TiN(001)/monoclinic HfO$_2$(010)/TiN(001) capacitor, Ti atom (bonded to 1 O at 2.07 Å and 5 N at 2.08 to 2.14 Å; bonded to the added O; in the electrode's outer plane) at interstitial O (2.1 Å into the monoclinic HfO2(010) from the electrode's outer plane) in a stack / PBEsol ΔSCF on r2SCAN geometries (remark: atoms' shifts narrowly missed their lab check; one small model of the interface; the stack has a lower, rebuilt form; includes a wider rearrangement of the stack; atoms move off their sites) / Ti 2p chemical shift relative to the same atom in the absence of the defect: 0.19 eV / initial-state contribution to the Ti 2p core-level shift relative to the same atom without the defect: 0.20 eV / Ti 2p ΔBE, final-state part (with defect minus without, same atom): -0.01 eV
anatase (titania), Al$_{\mathrm{Ti}}$, charge -1, atom: Ti with 6 O at 1.87 to 2.00 Å, 3.7 Å from the defect / HSE06 ΔSCF on r2SCAN geometries (remark: such values missed their lab check, which had only other elements) / Ti 2p core-level binding energy shift from the defect-free crystal: -0.15 eV
amorphous HfO$_2$/amorphous SiO$_2$ stack sandwiched between TiN(001) electrodes with 1.7 additional oxygen atoms/nm², Ti atom (bonded to 1 O at 1.70 Å and 5 N at 2.13 to 2.47 Å; bonded to the added O; 0.3 Å outside the electrode's outer plane against the amorphous SiO2) at interstitial O (2.0 Å into the amorphous SiO2 from the electrode's outer plane) in a stack / LAK ΔSCF on r2SCAN geometries (remark: atoms' shifts narrowly missed their lab check; one small model of the interface) / Ti 2p chemical shift relative to the same atom in the absence of the defect: 0.61 eV
m-phase ZrO$_2$(010) film between TiN(001) contacts with 5.5 added oxygen atoms per square nanometer, Ti atom (bonded to 3 O at 1.91 to 2.05 Å and 3 N at 1.97 to 2.21 Å; bonded to the added N; 0.9 Å outside the electrode's outer plane) at interstitial N (0.7 Å outside the electrode's outer plane) in a stack / LAK ΔSCF on r2SCAN geometries (remark: atoms' shifts narrowly missed their lab check; one small model of the interface; includes a wider rearrangement of the stack) / Ti 2p chemical shift relative to the same atom in the absence of the defect: -0.13 eV